Calculated properties

According to DD-r²SCANH, BaMgO8S2 in R-3 has a theoretical widest gap near the Fermi level of 10.55 eV and a theoretical gap between filled and empty levels of 10.55 eV.
At the MACE-MPA-0 (machine-learned potential) level, Sc4SiTe3 in I4/mmm shows a bulk modulus of 63 GPa.
At the DFT-HSE06 level, a (11-20) film of Au2InSn (about 8 Å thick (on the ordered crystal's own axes), with Ag for the outermost In) shows a work function of 4.46 eV.
At the r²SCAN+D3(BJ) level, Hf2S8SnTi in C2/m shows a volume of 21.9 Å³/atom.
According to PBEsol+SOC, AgFe2Pd8 in C2/m has a density of states within about 0.4 eV of the Fermi level of 0.879 states/eV per atom, a largest spin moment on one atom of 3.187 μB and a largest orbital moment on one atom, in size of 0.055 μB.
According to DFT-PBEsol, a neutral Fe-on-Rh antisite (site 2 of 5) in VFeRh14 in P4/mmm (32-atom cell) has a density of states within about 0.4 eV of the Fermi level of 1.138 states/eV per atom, a spin polarisation near the Fermi level of 3.92 %, a net spin moment of the cell of 9.453 μB and a largest spin moment on one atom of 3.022 μB.
At the SevenNet-0 (machine-learned potential) level, MgSSeZn(10-10) in P63mc (3.5 Å thick) shows a surface energy of 0.32 J/m2.
According to DFT-PBEsol, the (110) surface of VPt in P4/mmm (5.7 Å film) has a surface energy of 2.94 J/m2.
At the r²SCAN+D3(BJ)-ATM level, a neutral O vacancy (site 3 of 6) in Cd3B2O6 in P-1 (44-atom cell, from the pure elements) (remark: doubtful: it includes the strain energy of another functional's geometry) shows a defect formation energy of 5.21 eV.
At the HSE03 level, a neutral vacancy on the Se sublattice (site 3 of 6) in a sheet of In4SSe3 (32-atom supercell) (remark: doubtful) shows an ionization energy of 5.79 eV.
At the WC level, a neutral Sb antisite on the Ni site in Ni3Sb in Pm-3n (32-atom supercell) shows a density of states within about 0.4 eV of the Fermi level of 0.867 states/eV per atom.
At the DFT-PBEsol level, FeHf2LiO6 in R3 (remark: doubtful) shows a mean electron mass of 3.77 m_e.
According to BEEF-vdW, an ultrathin sheet of Se10Sn2Ti2Zr has an electron affinity of 5.59 eV.
At the DFT-r2SCAN level, a neutral As antisite on the Al site (site 7 of 7) in Al7As2P4Sb in R3m (56-atom supercell) shows a mean outward shift of the defect site's first shell of neighbours of 0.137 Å and a largest shift of a host atom of 0.169 Å.
According to r²SCAN+D3(BJ), an ultrathin sheet of S2Se4Sn2Zr in C2/m (2 layers thick) has an ionization energy of 6.23 eV.
At the DFT-PBEsol level, a neutral vacancy on the Hf sublattice (site 1 of 3) in CrHf5N6 in P2/m (24-atom supercell, elemental reference states) (remark: doubtful) shows a defect formation energy of 2.67 eV.
According to r²SCAN+rVV10, an ultrathin sheet of Mo4S5Se2Te has a theoretical widest gap near the Fermi level of 1.647 eV and a theoretical gap between filled and empty levels of 1.647 eV.
At the DFT-HSE06 level, Re8Sc3U in P3m1 shows a net moment of 0.18 μB/atom.
At the DFT-PBEsol level, a neutral Sc self-interstitial in AlN8ScY6 in P2/m (32-atom supercell, elemental reference states) shows a defect formation energy of 0.33 eV.
According to DFT-r2SCAN, CrLaS3(001) in Pnma (6.5 Å thick) has an ionization energy of 4.96 eV.
At the DFT-r2SCAN level, NiO4Te(110) in Imma (8.5 Å thick) (remark: not the ground state) shows a theoretical band gap of 0.73 eV.
According to DFT-PBEsol, H incorporated on the N sublattice in Al6C3N2 in R-3m (1-in-8 replacement) has a substitution energy of 3.98 eV.
According to MACE-MPA-0 (machine-learned potential), HfMoN in P4/nmm has a lowest optical phonon at the zone centre (negative if imaginary) of 116.4 cm⁻¹.
According to BEEF-vdW, Mo incorporated on the Ta sublattice in Al4Co2TaTi in Pmm2 (1-in-4 replacement) has a density of states within about 0.4 eV of the Fermi level of 0.561 states/eV per atom.
At the DFT-PBEsol level, Pb substituting for In (site 2 of 2) in Mg5In4Ga in P4/mmm (1 in 16) (remark: doubtful) shows a substitution energy of 0.12 eV.
At the DFT (LDA) level, Rh incorporated on the Ta sublattice (site 1 of 2) in 4Hb-S2Ta (1-in-12 replacement) (remark: doubtful: it includes the strain energy of another functional's geometry) shows a substitution energy of 1.94 eV.
At the DFT-HSE06 level, Ge incorporated on the O sublattice (5-fold site) in 6H-Ba4O9Ta2 in P63/m (1-in-18 replacement) shows a theoretical widest gap near the Fermi level of 2.519 eV and a theoretical gap between filled and empty levels of 1.466 eV.
At the PET-OMAD-S (machine-learned potential) level, AgBaMg in I4/mmm shows an energy of formation of -0.16 eV/atom.
At the r²SCAN+SOC level, InLu2Ni2(100) in P4/mbm (7.2 Å thick) (remark: doubtful) shows a density of states within about 0.2 eV of the Fermi level of 0.676 states/eV per atom.
According to DFT-r2SCAN, a neutral Sb antisite on the Ag site in Ag3FrRb2Sb2 in R-3m (32-atom supercell) has a mean outward shift of the defect site's first shell of neighbours of 0.404 Å and a largest shift of a host atom of 0.405 Å.
According to DFT-PBEsol, a (100) slab of AgHfZn (≈8-Å-thick layer with the outermost Ag substituted by Cu, indices in the ordered crystal's lattice basis) has a mean distance to the nearest neighbour of 2.674 Å, a height between the outermost atoms of 6.542 Å and a distance from a replaced site to the nearest atom of the rest of the film of 2.409 Å.
According to rMS-RPBEl, vanadium incorporated on the Ga sublattice in hexagonal GaMn3 (1-in-6 replacement) (remark: not the ground state; doubtful: it includes the strain energy of another functional's geometry) has a substitution energy of 0.32 eV.